{"compound": "Ba2Cu3F2O4", "space_group": "I4/mmm", "method": "r2SCAN", "heat of formation [eV per atom]": -2.06}
{"compound": "Ge2Pd6Sb", "space_group": "P-62m", "method": "r2SCAN", "heat of formation [eV per atom]": -0.46}
{"compound": "GaRhSr", "space_group": "P4/nmm", "method": "r2SCAN", "heat of formation [eV per atom]": -0.70}
{"compound": "CrFeNi2", "space_group": "P4/mmm", "method": "r2SCAN", "heat of formation [eV per atom]": -0.03}
{"compound": "Ba2S6TiZr", "space_group": "R-3m", "method": "r2SCAN", "heat of formation [eV per atom]": -2.00}
{"compound": "Ga4Ni5V", "space_group": "P4/mmm", "method": "r2SCAN", "heat of formation [eV per atom]": -0.32}
{"compound": "C15H13MnNO5", "space_group": "P-1", "method": "r²SCAN+rVV10", "heat of formation [eV per atom]": -0.34}
{"compound": "AuCoHf4", "space_group": "P4/mmm", "method": "r2SCAN", "heat of formation [eV per atom]": -0.34}
{"compound": "Al2Au2Pr", "space_group": "P4/nmm", "method": "r2SCAN", "heat of formation [eV per atom]": -0.82}
{"compound": "Ca3Au2Sn4", "space_group": "C2/m", "method": "r2SCAN", "heat of formation [eV per atom]": -0.63}
{"compound": "Sr2PdPt3Bi4", "space_group": "P-4m2", "method": "r²SCAN+rVV10", "heat of formation [eV per atom]": -0.61}
{"compound": "Gd2GeMgO6", "space_group": "R-3", "method": "r2SCAN", "heat of formation [eV per atom]": -3.05}
{"compound": "B6Ir11Mg6", "space_group": "Pmmm", "method": "r2SCAN", "heat of formation [eV per atom]": -0.52}
{"compound": "FrLiMgPo2", "space_group": "I-4m2", "method": "r²SCAN+rVV10", "heat of formation [eV per atom]": -1.04}
{"compound": "C4H12Cl4Se2Te", "space_group": "P21/c", "method": "r²SCAN+rVV10", "heat of formation [eV per atom]": -0.32}
{"compound": "Mo5Nb6Rh", "space_group": "Immm", "method": "r2SCAN", "heat of formation [eV per atom]": -0.20}
{"compound": "Au5In2Sn2", "space_group": "C2/m", "method": "r2SCAN", "heat of formation [eV per atom]": -0.16}
{"compound": "Ca2Ge4Ir3", "space_group": "Cmce", "method": "r2SCAN", "heat of formation [eV per atom]": -0.61}
{"compound": "O6PuRhSr2", "space_group": "P21/c", "method": "r²SCAN+U", "heat of formation [eV per atom]": -2.68}
{"compound": "AgPdTe2", "space_group": "Pmma", "method": "r2SCAN", "heat of formation [eV per atom]": -0.19}
{"compound": "BiSbSn", "space_group": "P3m1", "method": "r²SCAN+rVV10", "heat of formation [eV per atom]": 0.05}
{"compound": "C34H26F2N10O4Pd", "space_group": "P-1", "method": "r²SCAN+rVV10", "heat of formation [eV per atom]": -0.02}
{"compound": "Y3Ni4", "space_group": "Cmcm", "method": "r2SCAN", "heat of formation [eV per atom]": -0.35}
{"compound": "CaNi2PSi", "space_group": "I4mm", "method": "r2SCAN", "heat of formation [eV per atom]": -0.81}
{"compound": "B3BiNiO7", "space_group": "Aem2", "method": "r²SCAN+U", "heat of formation [eV per atom]": -2.22}
{"compound": "AgSi4Ti4", "space_group": "C2/m", "method": "r2SCAN", "heat of formation [eV per atom]": -0.58}
{"compound": "Br8NaRbTl2", "space_group": "I-4", "method": "r²SCAN+rVV10", "heat of formation [eV per atom]": -1.01}
{"compound": "Ca3Cu3Ga", "space_group": "C2/m", "method": "r2SCAN", "heat of formation [eV per atom]": -0.21}
{"compound": "C9H13Ga", "space_group": "P-1", "method": "r²SCAN+rVV10", "heat of formation [eV per atom]": -0.06}
{"compound": "LaPd4Al8", "space_group": "I4/mmm", "method": "r2SCAN", "heat of formation [eV per atom]": -0.74}
{"compound": "AgAuMg", "space_group": "Imm2", "method": "r2SCAN", "heat of formation [eV per atom]": -0.34}
{"compound": "BNbRu", "space_group": "P-62m", "method": "r2SCAN", "heat of formation [eV per atom]": -0.58}